Within r2SCAN+rVV10, diethylzinc adsorbed on a full inhibitor layer of (dimethylamino)trimethylsilane (bound by SiMe3(NMe2) + H* → SiC3H9* + C2H7N; 2.8 per nm²), less one molecule per cell, on amorphous SiO2 with 4.1 OH per 100 Å² of surface (1.45 nm² supercell) (remark: one patch of a glass that a learned potential made; the slab has a lower form) is found to have a shortest distance from the molecule's Zn to the surface's O of 2.57 Å, a z-position of the precursor Zn relative to the top heavy atom of the undisturbed layer of -0.1 Å and a net Bader charge of the adsorbed molecule of 0.00 e.